Simulation summary

Zr₃S₃Se₂Te in #8, +0.75% biaxial strain in the (001) plane by HSE06+D3(BJ) -> calculated energy gap 0.63 eV
SrPbCu2O2Se2 in P3m1 by HSEsol+SOC -> calculated energy gap 0.00 eV
ordered VCoSi₀.₂₅Ge₀.₇₅ in #215, at 8 GPa by evGW0@PBEsol -> calculated energy gap 1.00 eV
scandium cadmium aluminum oxide ScCd₃AlO₆ in #160, at 12 GPa by HSE -> calculated energy gap 2.11 eV